First-principles data

WSnTe4 in Cm / rVV10 / formation energy: 0.2 eV/atom
ZrNbS4 in P2/m, No. 10 / MS-B86bl (remark: doubtful: it includes the strain energy of another functional's geometry) / formation energy: -1.2 eV/atom
DyLuNi2Ga4 in Amm2 / MACE-MPA-0 (machine-learned potential) (remark: not the ground state) / formation energy: -0.7 eV/atom
TaNbP2 in Pc, No. 7 / r2SCAN / formation energy: -1.1 eV/atom
NiPdSn2S6 in Cm, No. 8 / BEEF-vdW (remark: doubtful: it includes the strain energy of another functional's geometry) / formation energy: -0.3 eV/atom
NaAlSTe in I2_12_12_1, No. 24 / LDA (remark: doubtful: it includes the strain energy of another functional's geometry) / formation energy: -0.9 eV/atom
Na2Sb2SeS3 in C2/m / HSE06 / formation energy: -0.7 eV/atom
Y4SiSe3 in I4/mmm / HSE06 (remark: doubtful: it includes the strain energy of another functional's geometry) / formation energy: -1.8 eV/atom
Ba2AgIn4Al3 in P-4m2 / PET-OMat-S (machine-learned potential) / formation energy: -0.3 eV/atom
Ta3CaN in Cmcm, No. 63 / SOGGA11 (remark: doubtful: it includes the strain energy of another functional's geometry) / formation energy: -0.1 eV/atom
PtCd3 in I4/mmm, No. 139 / r2SCAN+SOC / formation energy: -0.2 eV/atom
InAl5P2As4 in P3m1, No. 156 / SCAN (remark: doubtful: it includes the strain energy of another functional's geometry) / formation energy: -0.6 eV/atom
thortveitite-type Mg2As2O7 in C2/m, No. 12 / WC (remark: doubtful: it includes the strain energy of another functional's geometry) / formation energy: -1.8 eV/atom
TlLiIrCl6 in P312, No. 149 / PBEsol / formation energy: -0.9 eV/atom
Pb3C in Cmme, No. 67 / OFR2 (remark: doubtful: it includes the strain energy of another functional's geometry) / formation energy: 0.8 eV/atom
Fe7Co in I4/mmm / SevenNet-0 (machine-learned potential) / formation energy: 0.0 eV/atom
TiSiO4 in Cmmm / AM05 / formation energy: -2.9 eV/atom
Ba2Cd4InSi3 in P-4m2, No. 115 / PET-OMat-S (machine-learned potential) / formation energy: -0.2 eV/atom
Ca2MgRu2 in Immm, No. 71 / PBEsol / formation energy: 0.1 eV/atom
Fe3Al3Si in R-3m / RPA@PBEsol (remark: doubtful: it includes the strain energy of another functional's geometry) / formation energy: -0.2 eV/atom
LuAuO2 in R-3m, No. 166 / r2SCAN / formation energy: -2.5 eV/atom
TaNbSe5 in Pm, No. 6 / LAK (remark: doubtful: it includes the strain energy of another functional's geometry) / formation energy: -0.4 eV/atom
WPt7 in I4/mmm / r2SCAN / formation energy: -0.2 eV/atom
NaLiCa2Br6 in R3, No. 146 / vdW-DF2 (remark: doubtful: it includes the strain energy of another functional's geometry) / formation energy: -2.2 eV/atom